compound  case  functional  remark  reactive adsorption energy from the gas (negative if exothermic) [eV]
OH adsorbed on α-cristobalite SiO2(101) with 2.4 OSiMe3 and 2.4 OH per nm²  coverage 0.61 per nm², reacted: OH2 (with H from the surface, unbound)  ωB97M-V//r²SCAN+rVV10  not checked against measurements; one of several forms of this termination; other products may be lower  -1.39
SiH2 adsorbed on amorphous HfO2 with 6.7 OH per nm²  coverage 0.84 per nm², reacted: SiOH3 (with OH from the surface, on O)  RPBE-D3//r²SCAN+rVV10  not checked against measurements; one small patch, and a learned potential made the glass; other products may be lower  -0.94
adsorbed XeF₂ on Si(111):H with every surface Si site bearing one H  coverage 0.87 per nm², reacted: split into Xe (unbound), F (on Si) and HF (with H from the surface, unbound), 2 Xe-F bonds opened  ωB97M-V//r²SCAN+rVV10  not checked against measurements; other products may be lower  -5.97
adsorbed Cl₂ on the Si₀.₅Ge₀.₅(100)-2×1 surface with singly H-terminated dimers (one H per dimer atom)  coverage 0.82 per nm², reacted: split into Cl (on Ge) and Cl (on Si), 1 Cl-Cl bond opened  HSE06-D3//r²SCAN+rVV10  not checked against measurements; one random arrangement of the alloy; other products may be lower  -3.46
hydrogen adatom on germanium (111) whose top-layer atoms each carry one chlorine atom  coverage 0.80 per nm², reacted: HCl (with Cl from the surface, unbound)  HSE06-D3//r²SCAN+rVV10  not checked against measurements; other products may be lower  -1.18
ClF3 adsorbed on amorphous Si3N4 with 4.3 NH2 and 4.3 NH per nm²  coverage 0.86 per nm², reacted: split into FCl (unbound) and 2 × F (on Si), 2 Cl-F bonds opened  rev-vdW-DF2//r²SCAN+rVV10  not checked against measurements; one small patch, and a learned potential made the glass; the surface is metastable, as it has a lower form; other products may be lower  -4.11
hexafluorobutadiene adsorbed on hydroxylated wurtzite ZnO(10-10), with 3.0 terminal OH, 3.0 bridging OH and 3.0 H2O per nm²  coverage 0.75 per nm², reacted: C4HOF6 (with OH from the surface, on Zn)  HSE06-D3//r²SCAN+rVV10  not checked against measurements; other products may be lower  -1.08
CoCp(CO)2 adsorbed on bare W(110)  coverage 0.88 per nm², reacted: split into CoC6H5O (on W) and CO (on W), 1 Co-C bond opened  r²SCAN+rVV10  this method missed its lab check; other products may be lower  -5.15
EtSH adsorbed on Mo(110), with half a layer of O in threefold hollows (2×1)  coverage 0.89 per nm², reacted: split into C2H5S (on Mo) and H (on Mo), 1 S-H bond opened  r²SCAN+rVV10  not checked against measurements; other products may be lower  -2.38
adsorption structure of NF₃ on unterminated cubic TaN(100), distorted  coverage 0.65 per nm², reacted: split into N (on Ta) and 3 × F (on Ta), 3 F-N bonds opened  r²SCAN+rVV10  this method missed its lab check; the thin slab distorts; the surface is metastable, as it has a lower form  -14.43
HCl adsorbed on AlN(0001), with OH on three in four of the top Al atoms and H2O on the rest  coverage 1.00 per nm², reacted: split into Cl (unbound) and H (on O), 1 Cl-H bond opened  RPBE-D3//r²SCAN+rVV10  not checked against measurements; the slab has an unscreened polarization field; the surface is metastable, as it has a lower form; other products may be lower  -0.76